Calculated properties

triclinic S4SbSr (space group P-1) (+3% biaxial strain in the (001) plane, other dimensions held) was studied in r2SCAN, where its energy relative to the unstrained cell equals 5.914 meV/atom and its mean in-plane stress, positive in tension equals 1.027 GPa.
Within PET-OMat-S+D3(BJ) (machine-learned potential), monoclinic BaMg3O6Sr2 (space group C2) (+1.5% shear strain between [100] and [010]) is found to have an energy relative to the unstrained cell of 0.417 meV/atom and a shear stress of 0.584 GPa.
tetragonal niobium tetratelluride (space group P4/mcc) (-1.5% biaxial strain in the (100) plane) was studied in N12, where its energy relative to the unstrained cell equals 3.422 meV/atom and its mean in-plane stress, positive in tension equals -1.341 GPa.
Within EAM (force field), orthorhombic Al6Co6Ti (space group Immm) (-2% biaxial strain in the (001) plane) (remark: doubtful: it relaxed to a cell whose proportions differ from the given one's by over 8%) is found to have an energy relative to the unstrained cell of 4.855 meV/atom and a mean in-plane stress, positive in tension of -2.789 GPa.
Within r2SCAN+D3(BJ), monoclinic HfS8Sn2Zr (space group P2/m) (+4.5% shear strain between [100] and [010]) is found to have an energy relative to the unstrained cell of 6.178 meV/atom and a shear stress of 1.916 GPa.
triclinic O11Sc2Si4 (space group P-1) (-0.8% uniaxial strain along [100]) was studied in rev-vdW-DF2, where its energy relative to the unstrained cell equals 0.427 meV/atom and its uniaxial stress, positive in tension equals -0.996 GPa.
Hf4TeSe3 (space group C2) (-1.6% biaxial strain in the (010) plane) was studied in PBEsol, where its energy relative to the unstrained cell equals 8.038 meV/atom and its mean in-plane stress, positive in tension equals -3.986 GPa.
Co2Ni3Cu2Al7 (space group Amm2) (-1% biaxial strain in the (010) plane) was studied in MACE-MPA-0 (machine-learned potential), where its energy relative to the unstrained cell equals 2.573 meV/atom and its mean in-plane stress, positive in tension equals -3.486 GPa.
rhombohedral elemental antimony (space group R-3m) (+4.5% shear strain between [11-20] and [0001]) was studied in PET-OMat-S+D3(BJ) (machine-learned potential), where its energy relative to the unstrained cell equals 5.981 meV/atom and its shear stress equals 1.387 GPa.
monoclinic Al2GaP3 (space group Cc) (+2% uniaxial strain along [100], other dimensions held) was studied in GFN1-xTB (tight binding), where its energy relative to the unstrained cell equals 3.313 meV/atom and its uniaxial stress, positive in tension equals 2.425 GPa.
dimorphite (tetraarsenic trisulfide) (space group Pnma) (+1% biaxial strain in the (001) plane, other dimensions held) was studied in rev-vdW-DF2, where its energy relative to the unstrained cell equals 0.301 meV/atom and its mean in-plane stress, positive in tension equals 0.232 GPa.
tetragonal CoFe4NiPd2 (space group I4/mmm) (+1.2% biaxial strain in the (001) plane) was studied in SevenNet-l3i5 (machine-learned potential), where its energy relative to the unstrained cell equals 2.084 meV/atom and its mean in-plane stress, positive in tension equals 2.112 GPa.